Calculated properties

gaseous ZrF2(NMe2), name: (dimethylamido)difluorozirconium; ωB97X-D3(BJ); Hirshfeld partial charge on zirconium: 0.71 e; charge on each fluorine atom by Hirshfeld partitioning: -0.30 e; Hirshfeld group charge q(NMe₂): -0.10 e; Hirshfeld atomic spin population of zirconium: 0.96; Hirshfeld ρs per F atom: 0.01; Hirshfeld ρ_spin(NMe₂): 0.02
gaseous ZrF3Cl⁺, doublet, cation of: chlorotrifluorozirconium; ωB97X-D3(BJ); Hirshfeld partial charge on zirconium: 1.19 e; charge on each fluorine atom by Hirshfeld partitioning: -0.20 e; Hirshfeld partial charge on chlorine: 0.40 e; Hirshfeld atomic spin population of zirconium: 0.03; Hirshfeld ρs per F atom: 0.00; Hirshfeld atomic spin population of chlorine: 0.96
gaseous ZrCl2⁻, doublet, anion of: zirconium dichloride; ωB97X-D3(BJ); Hirshfeld partial charge on zirconium: -0.25 e; charge on each chlorine atom by Hirshfeld partitioning: -0.38 e; Hirshfeld atomic spin population of zirconium: 0.99; Hirshfeld ρs per Cl atom: 0.01
gaseous ZrCp(OH)3, name: (cyclopentadienyl)trihydroxozirconium; ωB97X-D3(BJ); Hirshfeld partial charge on zirconium: 0.71 e; q_Hirshfeld(Cp): -0.03 e; Hirshfeld group charge of each hydroxido ligand: -0.23 e
gaseous ZrH2F, name: fluorodihydridozirconium; ωB97X-D3(BJ); Hirshfeld partial charge on zirconium: 0.67 e; charge on each hydrogen atom by Hirshfeld partitioning: -0.20 e; Hirshfeld partial charge on fluorine: -0.27 e; Hirshfeld atomic spin population of zirconium: 0.98; Hirshfeld ρs per H atom: 0.00; Hirshfeld atomic spin population of fluorine: 0.01
gaseous Zr(NEt2)2, name: bis(diethylamido)zirconium; ωB97X-D3(BJ) (remark: a ground state's spin is unsure); Hirshfeld partial charge on zirconium: 0.25 e; Hirshfeld charge on each diethylamido ligand: -0.13 e
gaseous ZrCl4⁺, doublet, cation of: zirconium tetrachloride; ωB97X-D3(BJ); Hirshfeld partial charge on zirconium: 0.83 e; lowest Cl Hirshfeld atomic charge: -0.04 e; most positive Hirshfeld charge on a single Cl atom: 0.12 e; Hirshfeld atomic spin population of zirconium: -0.01; lowest Hirshfeld spin population on a single Cl atom: 0.00; most positive spin population of an individual chlorine atom from Hirshfeld analysis: 0.50
gaseous ZrCpBr2⁻, triplet, anion of: dibromo(cyclopentadienyl)zirconium; ωB97X-D3(BJ) (remark: a ground state's spin is unsure); Hirshfeld partial charge on zirconium: 0.18 e; q_Hirshfeld(Cp): -0.39 e; charge on each bromine atom by Hirshfeld partitioning: -0.40 e; Hirshfeld atomic spin population of zirconium: 1.49; Hirshfeld spin density on the cyclopentadienyl ligand: 0.38; Hirshfeld ρs per Br atom: 0.07
gaseous ZrI4⁺, doublet, cation of: zirconium tetraiodide; ωB97X-D3(BJ); Hirshfeld partial charge on zirconium: 0.45 e; lowest I Hirshfeld atomic charge: 0.06 e; most positive Hirshfeld charge on a single I atom: 0.21 e; Hirshfeld atomic spin population of zirconium: -0.01; lowest Hirshfeld spin population on a single I atom: 0.01; most positive spin population of an individual iodine atom from Hirshfeld analysis: 0.50
gaseous ZrH3(SH)⁻, doublet, anion of: trihydrido(sulfanyl)zirconium; ωB97X-D3(BJ); Hirshfeld partial charge on zirconium: 0.14 e; stockholder (Hirshfeld) charge on each H atom attached solely to the central Zr: -0.26 e; sum of Hirshfeld atomic charges over the SH fragment: -0.36 e; Hirshfeld atomic spin population of zirconium: 0.88; Hirshfeld spin population ρ_spin of each single-atom H substituent on the central Zr: 0.02; Hirshfeld spin population on the sulfanyl ligand: 0.07
gaseous ZrMeCl, name: chloro(methyl)zirconium; ωB97X-D3(BJ) (remark: a ground state's spin is unsure); Hirshfeld partial charge on zirconium: 0.47 e; Hirshfeld partial charge on the methyl (Me) ligand: -0.22 e; Hirshfeld partial charge on chlorine: -0.25 e; Hirshfeld atomic spin population of zirconium: 1.92; Hirshfeld spin population on the methyl ligand: 0.05; Hirshfeld atomic spin population of chlorine: 0.04
gaseous ZrF(OH)2⁺, singlet, cation of: fluorodihydroxozirconium; ωB97X-D3(BJ); Hirshfeld partial charge on zirconium: 1.37 e; Hirshfeld partial charge on fluorine: -0.21 e; Hirshfeld group charge of each hydroxido ligand: -0.08 e
gaseous ZrCpBr2⁺, singlet, cation of: dibromo(cyclopentadienyl)zirconium; ωB97X-D3(BJ); Hirshfeld partial charge on zirconium: 0.76 e; q_Hirshfeld(Cp): 0.34 e; charge on each bromine atom by Hirshfeld partitioning: -0.05 e
gaseous ZrCpCl2⁻, triplet, anion of: dichloro(cyclopentadienyl)zirconium; ωB97X-D3(BJ) (remark: a ground state's spin is unsure); Hirshfeld partial charge on zirconium: 0.20 e; q_Hirshfeld(Cp): -0.40 e; charge on each chlorine atom by Hirshfeld partitioning: -0.40 e; Hirshfeld atomic spin population of zirconium: 1.49; Hirshfeld spin density on the cyclopentadienyl ligand: 0.40; Hirshfeld ρs per Cl atom: 0.06
gaseous Zr(MeCp)(OMe)⁻, doublet, anion of: methoxo(methylcyclopentadienyl)zirconium; ωB97X-D3(BJ) (remark: a ground state's spin is unsure); Hirshfeld partial charge on zirconium: -0.07 e; Hirshfeld partial charge of the methylcyclopentadienyl (MeCp) ligand: -0.53 e; Hirshfeld charge on the methoxy ligand: -0.40 e; Hirshfeld atomic spin population of zirconium: 0.86; spin population on the MeCp fragment from Hirshfeld analysis: 0.15; integrated spin density on the MeO moiety (Hirshfeld partitioning): -0.02
gaseous ZrCl3(OiPr)⁻, doublet, anion of: trichloro(isopropoxo)zirconium; ωB97X-D3(BJ); Hirshfeld partial charge on zirconium: 0.40 e; charge on each chlorine atom by Hirshfeld partitioning: -0.36 e; Hirshfeld partial charge of the isopropoxo ligand: -0.31 e; Hirshfeld atomic spin population of zirconium: 0.84; Hirshfeld ρs per Cl atom: 0.04; integrated Hirshfeld spin density on the isopropoxy group: 0.04
gaseous ZrCp(OH)3⁻, doublet, anion of: (cyclopentadienyl)trihydroxozirconium; ωB97X-D3(BJ) (remark: the ion is at best metastable); Hirshfeld partial charge on zirconium: 0.42 e; q_Hirshfeld(Cp): -0.37 e; lowest charge on any coordinated OH group from Hirshfeld population analysis: -0.37 e; most positive Hirshfeld fragment charge of a hydroxo (OH) ligand: -0.34 e; Hirshfeld atomic spin population of zirconium: 0.75; Hirshfeld spin density on the cyclopentadienyl ligand: 0.15
gaseous Zr(NMe2)4⁻, doublet, anion of: tetrakis(dimethylamido)zirconium (TDMAZ); ωB97X-D3(BJ) (remark: the ion is at best metastable); Hirshfeld partial charge on zirconium: 0.54 e; Hirshfeld fragment charge of each dimethylamide ligand: -0.39 e; Hirshfeld atomic spin population of zirconium: 0.75; Hirshfeld spin population per dimethylamido ligand: 0.06
gaseous ZrCl4(NH3)⁻, doublet, anion of: amminetetrachlorozirconium; ωB97X-D3(BJ); Hirshfeld partial charge on zirconium: 0.31 e; lowest Cl Hirshfeld atomic charge: -0.38 e; most positive Hirshfeld charge on a single Cl atom: -0.37 e; q_Hirshfeld(NH3): 0.14 e; Hirshfeld atomic spin population of zirconium: 0.81; lowest Hirshfeld spin population on a single Cl atom: 0.04
gaseous Zr(MeCp)2Me⁻, singlet, anion of: methylbis(methylcyclopentadienyl)zirconium; ωB97X-D3(BJ) (remark: a ground state's spin is unsure); Hirshfeld partial charge on zirconium: 0.28 e; Hirshfeld charge on each methylcyclopentadienyl ligand: -0.46 e; Hirshfeld partial charge on the methyl (Me) ligand: -0.36 e
gaseous Zr(GeH3)Cl3⁺, doublet, cation of: trichloro(germyl)zirconium; ωB97X-D3(BJ); Hirshfeld partial charge on zirconium: 0.70 e; Hirshfeld charge on the germyl ligand: 0.50 e; charge on each chlorine atom by Hirshfeld partitioning: -0.06 e; Hirshfeld atomic spin population of zirconium: 0.18; Hirshfeld spin population on the germyl ligand: 0.74; Hirshfeld ρs per Cl atom: 0.02
gaseous Zr(MeCp)Me(OMe), name: methoxo(methyl)(methylcyclopentadienyl)zirconium; ωB97X-D3(BJ); Hirshfeld partial charge on zirconium: 0.52 e; Hirshfeld partial charge of the methylcyclopentadienyl (MeCp) ligand: -0.05 e; Hirshfeld partial charge on the methyl (Me) ligand: -0.25 e; Hirshfeld charge on the methoxy ligand: -0.22 e; Hirshfeld atomic spin population of zirconium: 0.85; spin population on the MeCp fragment from Hirshfeld analysis: 0.12
gaseous ZrClBr⁻, doublet, anion of: bromochlorozirconium; ωB97X-D3(BJ) (remark: a ground state's spin is unsure); Hirshfeld partial charge on zirconium: -0.25 e; Hirshfeld partial charge on chlorine: -0.37 e; Hirshfeld partial charge on bromine: -0.38 e; Hirshfeld atomic spin population of zirconium: 0.99; Hirshfeld atomic spin population of chlorine: 0.01; Hirshfeld atomic spin population of bromine: 0.01
gaseous ZrCl4(AsH3)⁺, doublet, cation of: (arsine)tetrachlorozirconium; ωB97X-D3(BJ); Hirshfeld partial charge on zirconium: 0.65 e; charge on each chlorine atom by Hirshfeld partitioning: -0.08 e; Hirshfeld charge on the arsine ligand: 0.66 e; Hirshfeld atomic spin population of zirconium: 0.01; lowest Hirshfeld spin population on a single Cl atom: 0.00; most positive spin population of an individual chlorine atom from Hirshfeld analysis: 0.10